Calculated properties

With r2SCAN, we obtain for a Ga atom (bonded to 4 O; 2.70 Å from the defect) at interstitial H (charge +1; as a hydroxyl; nearest metals Ga at 2.5 Å, In at 2.6 Å, Ga at 2.7 Å, Ga at 2.8 Å and In at 3.2 Å) in amorphous In-Ga oxide (In:Ga = 1:2) (remark: such values missed their lab check; a learned potential made the glass) a quadrupole coupling C_Q of ⁷¹Ga of 12.5 MHz and a field-gradient asymmetry η of 0.52.